Computed values

TlBiTeSe (space group C2/m) / MACE-MPA-0 (machine-learned potential) / polycrystalline shear modulus in the Voigt-Reuss-Hill approximation: 14.71 GPa / Young's modulus (Voigt–Reuss–Hill average): 37.74 GPa
Au3CuSn4 (space group P2/m) / PET-MAD-S 1.6 (machine-learned potential) / polycrystalline shear modulus in the Voigt-Reuss-Hill approximation: 22.17 GPa / Young's modulus (Voigt–Reuss–Hill average): 60.96 GPa / νH: 0.374 / longitudinal wave velocity of the polycrystalline aggregate: 3.213 km s⁻¹ / polycrystalline transverse sound velocity: 1.439 km s⁻¹ / Debye temperature (elastic): 172.8 K
TiMoMn2 (space group Fm-3m) / PET-OMat-S (machine-learned potential) / polycrystalline shear modulus in the Voigt-Reuss-Hill approximation: 100.3 GPa / Young's modulus (Voigt–Reuss–Hill average): 260.9 GPa / C11: 406.5 GPa / C12: 123.8 GPa / C44: 79.48 GPa / νH: 0.301
BeGeAs2 (space group R3m) / PET-MAD-S 1.6 (machine-learned potential) / polycrystalline shear modulus in the Voigt-Reuss-Hill approximation: 49.02 GPa / Young's modulus (Voigt–Reuss–Hill average): 118.4 GPa / C11: 143.0 GPa / C12: 37.02 GPa / C13: 26.44 GPa / C33: 141.4 GPa
Na2CuBr3 (space group P-3m1) / PBE+D3(BJ) (remark: doubtful: the cell is unstable against strain in DFT) / polycrystalline shear modulus in the Voigt-Reuss-Hill approximation: 10.52 GPa / Young's modulus (Voigt–Reuss–Hill average): 28.49 GPa / C11: 43.35 GPa / C12: 30.81 GPa / C13: 24.86 GPa / C33: 45.79 GPa
PtRuNi2Si4 (space group Pm) / SevenNet-l3i5 (machine-learned potential) / polycrystalline shear modulus in the Voigt-Reuss-Hill approximation: 45.72 GPa / Young's modulus (Voigt–Reuss–Hill average): 126.0 GPa / νH: 0.378 / longitudinal wave velocity of the polycrystalline aggregate: 5.373 km s⁻¹ / polycrystalline transverse sound velocity: 2.378 km s⁻¹ / Debye temperature (elastic): 335.6 K
ordered PtPdGe0.5Si0.5 (space group Cm) / PET-MAD-S 1.6 (machine-learned potential) (remark: doubtful) / polycrystalline shear modulus in the Voigt-Reuss-Hill approximation: 36.49 GPa / Young's modulus (Voigt–Reuss–Hill average): 102.0 GPa / νH: 0.397 / longitudinal wave velocity of the polycrystalline aggregate: 4.170 km s⁻¹ / polycrystalline transverse sound velocity: 1.722 km s⁻¹ / Debye temperature (elastic): 231.1 K
Na3LiCl4 (space group P-43m) / MACE-MPA-0 (machine-learned potential) / polycrystalline shear modulus in the Voigt-Reuss-Hill approximation: 4.04 GPa / Young's modulus (Voigt–Reuss–Hill average): 11.32 GPa / C11: 21.16 GPa / C12: 18.02 GPa / C44: 7.45 GPa / νH: 0.401
TiTaAl6 (space group C2/m) / PET-OMat-S (machine-learned potential) / polycrystalline shear modulus in the Voigt-Reuss-Hill approximation: 83.35 GPa / Young's modulus (Voigt–Reuss–Hill average): 202.3 GPa / νH: 0.214 / longitudinal wave velocity of the polycrystalline aggregate: 6.703 km s⁻¹ / polycrystalline transverse sound velocity: 4.044 km s⁻¹ / Debye temperature (elastic): 529.3 K
Ti2Zr3Al (space group R32) / PET-OMat-S (machine-learned potential) / polycrystalline shear modulus in the Voigt-Reuss-Hill approximation: 37.67 GPa / Young's modulus (Voigt–Reuss–Hill average): 99.35 GPa / C11: 131.6 GPa / C12: 64.18 GPa / C13: 65.71 GPa / C33: 175.1 GPa
In3PAs2 (space group P3m1) / PBE (remark: doubtful) / polycrystalline shear modulus in the Voigt-Reuss-Hill approximation: 24.50 GPa / Young's modulus (Voigt–Reuss–Hill average): 63.45 GPa / C11: 87.61 GPa / C12: 38.82 GPa / C13: 27.73 GPa / C33: 100.5 GPa
SiGe3 (space group P-4m2) / LDA / polycrystalline shear modulus in the Voigt-Reuss-Hill approximation: 58.93 GPa / Young's modulus (Voigt–Reuss–Hill average): 141.7 GPa / C11: 166.0 GPa / C12: 22.85 GPa / C13: 49.87 GPa / C33: 137.8 GPa
InAlSe3 (space group R-3) / PET-OMAD-S (machine-learned potential) / polycrystalline shear modulus in the Voigt-Reuss-Hill approximation: 25.57 GPa / Young's modulus (Voigt–Reuss–Hill average): 68.48 GPa / C11: 118.1 GPa / C12: 56.05 GPa / C13: 45.06 GPa / C33: 110.8 GPa
W2MoSi6 (space group C222) / PET-OMAD-S (machine-learned potential) / polycrystalline shear modulus in the Voigt-Reuss-Hill approximation: 135.3 GPa / Young's modulus (Voigt–Reuss–Hill average): 334.3 GPa / νH: 0.235 / longitudinal wave velocity of the polycrystalline aggregate: 6.673 km s⁻¹ / polycrystalline transverse sound velocity: 3.925 km s⁻¹ / Debye temperature (elastic): 546.9 K
Zr3MoSi4 (space group Pm) / MACE-MPA-0 (machine-learned potential) / polycrystalline shear modulus in the Voigt-Reuss-Hill approximation: 94.62 GPa / Young's modulus (Voigt–Reuss–Hill average): 235.6 GPa
Fe2CoNi (space group Pmma) / SevenNet-l3i5 (machine-learned potential) / polycrystalline shear modulus in the Voigt-Reuss-Hill approximation: 68.28 GPa / Young's modulus (Voigt–Reuss–Hill average): 185.7 GPa / νH: 0.360 / longitudinal wave velocity of the polycrystalline aggregate: 6.108 km s⁻¹ / polycrystalline transverse sound velocity: 2.860 km s⁻¹ / Debye temperature (elastic): 425.9 K